Simulation summary

gaseous S(NMe2)2, name: bis(dimethylamido)sulfur
functional: ωB97M-V without VV10//ωB97X-D3(BJ)
dipole moment: 2.21 D

gaseous Sc(N(CH3)2)2(CH3O)
functional: ωB97X-D3(BJ)
dipole moment: 0.24 D

gaseous Ti(C11H19N2)3(C2H2N3) (C11H19N2 has SMILES CC(C)(C)c1cc(C(C)(C)C)[n-]n1, C2H2N3 has SMILES c1nc[n-]n1), from the crystal with space group P21/c, 4 formula units per primitive cell
functional: rev-vdW-DF2
dipole moment: 6.06 D
⟨Ti–N⟩: 2.035 Å

gaseous RhH(EtCp)(CH3)
functional: ωB97X-D3(BJ)
dipole moment: 2.33 D

gaseous Dy(C10H10F7O2)3(phen) (C10H10F7O2 has SMILES CC(C)(C)C(=O)C=C([O-])C(F)(F)C(F)(F)C(F)(F)F), from the crystal with space group P21/c, 4 formula units per primitive cell
functional: rev-vdW-DF2
dipole moment: 9.82 D
⟨Dy–O⟩: 2.312 Å
⟨Dy–N⟩: 2.549 Å

gaseous Ti(NH2)3Br
functional: ωB97X-D3(BJ)
dipole moment: 3.29 D

gaseous Ir(N(CH3)2)Cl2
functional: ωB97X-D3(BJ)
dipole moment: 5.69 D

gaseous Hf(NHtBu)(OMe)3, name: (tert-butylamido)trimethoxohafnium
functional: ωB97M-V without VV10//ωB97X-D3(BJ)
dipole moment: 0.12 D

gaseous MoO(OH)Br3
functional: ωB97X-D3(BJ)
dipole moment: 2.07 D

gaseous Lu(C13H32N3Si2)(hmds)2 (C13H32N3Si2 has SMILES CC(C)N=C([N-]C(C)C)N([Si](C)(C)C)[Si](C)(C)C), from the crystal with space group P21/c, 4 formula units per primitive cell, hypothetical packing copied from the Ce analogue
functional: rev-vdW-DF2
dipole moment: 4.20 D
⟨Lu–N⟩: 2.220 Å

gaseous Ru(OH)F4
functional: ωB97X-D3(BJ)
dipole moment: 1.69 D

gaseous W(GeH3O)(OH)Cl2
functional: ωB97X-D3(BJ)
dipole moment: 3.12 D

gaseous Mo(NHSi(NH2)3)F5
functional: ωB97X-D3(BJ)
dipole moment: 8.25 D

gaseous WCl5(OtBu), name: (tert-butoxo)pentachlorotungsten
functional: ωB97M-V without VV10//ωB97X-D3(BJ)
dipole moment: 5.79 D

gaseous IrO(Me-amd)(CO)2, Me-amd: N,N'-dimethylacetamidinate
functional: ωB97X-D3(BJ)
dipole moment: 5.74 D

gaseous Ga(C5H15N2Si)3 (C5H15N2Si has SMILES CN(C)[N-][Si](C)(C)C), from the crystal with space group P-1, 4 formula units per primitive cell, hypothetical packing copied from the In analogue
functional: rev-vdW-DF2
dipole moment: 1.88 D
⟨Ga–N⟩: 1.896 Å